## Al3Ag3Mg (R-3, No. 148)
r²SCAN results
mean atoms-in-molecules (AIM) basin volume for Mg: 6.3 Å³
mean atoms-in-molecules (AIM) basin volume for Ag: 27.8 Å³
mean atoms-in-molecules (AIM) basin volume for Al: 14.2 Å³

## NbTlO4 (P2/c, No. 13)
r²SCAN results
ΔE_hull: 0.0 meV atom⁻¹
E_coh per atom: 5.35 eV atom⁻¹
crystal density: 7.80 g/cc
DFT+SOC formation energy: -2.022 eV atom⁻¹

## Al12V (Im-3, No. 204)
r²SCAN results
magnetic moment on the vanadium atom: 1.26 μ_B

## TlMg2 (P-62m, No. 189)
r²SCAN results
D(EF) with spin-orbit interaction: 0.34 per eV per atom

## Ag2CeFr2Te4 (C2/m, No. 12)
r2SCAN+rVV10 results
mean atoms-in-molecules (AIM) basin volume for Fr: 43.3 Å³
mean atoms-in-molecules (AIM) basin volume for Ag: 22.6 Å³
mean atoms-in-molecules (AIM) basin volume for Ce: 21.3 Å³
mean atoms-in-molecules (AIM) basin volume for Te: 43.0 Å³

## NiIr (P4/nmm)
r²SCAN results
closest Ni–Ni contact distance: 2.48 Å
minimum nickel–iridium bond distance d_min: 2.58 Å

## Zn2Ga10Sn (Fmmm)
r²SCAN results
formation energy per atom: 0.17 eV atom⁻¹

## ordered W0.25Mo0.75Te1.5Se0.5 (P-6m2, No. 187)
r2SCAN+rVV10 results
VB1–VB2 splitting: 0.07 eV

## Pd4SnAs (Pnma)
r²SCAN results
formation energy per atom: -0.46 eV atom⁻¹

## Rh2MoTi3 (P4/mmm, No. 123)
r²SCAN results
partial DOS of Ti 3d states at EF per eV and Ti atom: 0.58
partial DOS of Mo 4d states at EF per eV and Mo atom: 0.78
partial DOS of Rh 4d states at EF per eV and Rh atom: 0.38

## Al4CuPd3 (R3, No. 146)
r²SCAN results
mean atomic volume: 14.1 A^3/atom

## Pt3Si (I4/mcm)
r²SCAN results
crystal density: 17.3 g/cc
observed: Pt3Si (phase not stated): density = 17.549 g/cm³ (X-ray)